Computed values

At the r²SCAN level, the O-site F dopant in low-density a-InGaZnO4 (4.75 g/cc) (at an O site originally bonded to Ga at 1.83 Å, Zn at 2.00 Å, In at 2.06 Å) (remark: a learned potential made the glass; not checked against measurements; one site in one model) shows an O vacancy filling energy relative to ½F2 (q = 0 empty, q = +1 filled, EF at the CBM, negative if exothermic) of -4.36 eV and an O vacancy filling energy relative to ½F2 (q = +2 empty, q = +1 filled, EF at the CBM, negative if exothermic) of -4.84 eV.